First-principles data

According to r²SCAN + spin-orbit coupling, ZnMoN2 (space group P6_3mc, hexagonal) has a spin splitting ΔE_VB of 0.00 meV, a linear spin-splitting coefficient for holes of 0.06 eV Å and a conduction band spin-splitting energy of 32 meV.

According to r²SCAN, SrCaSi2 (space group Pmc2_1, orthorhombic) has a DOS at E_F of 0.30 per eV per atom.

According to r²SCAN, ScPd6Au2 (space group P4_2/mnm, tetragonal) has an imaginary dielectric function ε_2 (interband only) at 0.5 eV of 64, an imaginary dielectric function ε_2 (interband only) at 0.75 eV of 38, an imaginary dielectric function ε_2 (interband only) at 1 eV of 32, an imaginary dielectric function ε_2 (interband only) at 1.25 eV of 25, an imaginary dielectric function ε_2 (interband only) at 1.5 eV of 23 and an imaginary dielectric function ε_2 (interband only) at 2 eV of 20.

At the r²SCAN level, TiVZn6 (space group P-6m2, hexagonal) shows a first-neighbor distance r(Zn–Zn) of 2.67 Å, a Ti–Zn nearest-neighbor distance of 2.69 Å and a V–Zn nearest-neighbor distance of 2.69 Å.

According to r²SCAN, Zr5RuSb3 (space group P6_3/mcm, hexagonal) has an unscreened Drude ħω_p of 2.52 eV, a minimum principal-axis bare plasma energy ħω_p,min of 2.11 eV, a position of the lowest plasmon resonance of 17.23 eV, a fraction of incident sunlight absorbed by an opaque specimen of 44 %, a visible light transmission (VLT) through a 10 nm film of 20 % and a spectral width of the hyperbolic regime of 0.00 eV.

At the r²SCAN level, ScRh3C (space group Pm-3m, cubic) shows a main component V_zz of the EFG tensor at Sc of 0.00 ×10²¹ V/m², a main component V_zz of the EFG tensor at Rh of 0.38 ×10²¹ V/m², a (V_xx − V_yy)/V_zz at the Rh site of 0.00 and a main component V_zz of the EFG tensor at C of 0.00 ×10²¹ V/m².

At the r²SCAN+rVV10 level, C15H11AsOS2 (space group Cc, monoclinic) shows a C–H nearest-neighbor distance of 1.08 Å, a C–O nearest-neighbor distance of 1.36 Å, a first-neighbor distance r(C–C) of 1.37 Å, a C–S nearest-neighbor distance of 1.71 Å and a C–As nearest-neighbor distance of 1.95 Å.

At the r²SCAN level, CePdSn (space group P-62m, hexagonal) shows a logarithmic derivative of the magnetic moment with respect to volume of 0.20 and a bulk modulus B of 88.4 GPa.